DFT results

[r2SCAN] missing Si atom near the SiO2/4H-SiC(1-100) interface, on the 4H-SiC side, 1.9 Å from interface 1, site with 4 C nearest neighbors (remark: one site in one model; the defect moves or rebonds away from this site; a broken-symmetry spin state; the same calculation in HSE06 missed its lab check): 0/-2 trap level above the valence band edge of 4H-SiC = 1.92 eV